bixbyite In2O3, S on the O site, q = +3, S = 1/2, approximately C1 symmetry by HSE06 (remark: this charge is never the stable one) -> combined contribution of all indium atoms to the net spin magnetisation 0.01 electrons, combined contribution of all oxygen atoms to the net spin magnetisation 0.54 electrons, combined contribution of all sulfur atoms to the net spin magnetisation 0.45 electrons